Crystal	Space group	Case	Functional	Density of states within about 0.4 eV of the Fermi energy [states/eV per atom]
Sc$_{4}$Ge$_{3}$	No. 220	-	SCAN+rVV10	0.480
Ba$_{2}$MgAl$_{7}$	No. 115	substitutional Pb impurity at the Mg site (Pb$_{Mg}$), 1 in 4	r²SCAN+SOC	0.267
Mg4Au3Ge	C2/m	-	PBEsol	0.286
Ta$_{3}$WC$_{3}$	No. 160	-	HSE06	0.347
ordered Ta$_{2.5}$Nb$_{1.5}$CN	No. 156	substitutional vanadium impurity at the Nb site (site 1 of 3), 1 in 12	r2SCAN	0.380
Ti4CoRh	P4/mmm	-	PBEsol	0.837
ScPdCu$_{3}$Ni	No. 160	-	HSE06	0.324
Zr6IrCu5	Cmmm	-	r2SCAN	0.873
Cu$_{4}$BiP$_{10}$	No. 160	neutral O in an interstitial position (O$_{i}$), 30-atom cell	HSE06	0.022
Rb$_{2}$NbCl$_{6}$	No. 225	-	r²SCAN+D3(BJ)-ATM	0.792
Cr3Ge	Pm-3n	Ga substituting for Ge, 12.5% Ga	BEEF-vdW	0.790
Ta$_{3}$W$_{2}$Ru	No. 123	-	r2SCAN	0.493
V$_{3}$Mo$_{5}$	No. 123	substitutional Ti impurity at the vanadium site (Ti$_{V}$) (site 2 of 2), 8.33% Ti	PBEsol	0.653
purple plague (AuAl2)	Fm-3m	V substituting for Au, 1 in 8	r²SCAN+rVV10	0.379
Sr$_{2}$Ca$_{6}$IrPd	No. 225	-	WC	0.727
Pd$_{3}$Al	No. 140	substitutional Ge impurity at the Al site (Ge$_{Al}$), 1 in 8	TM	0.565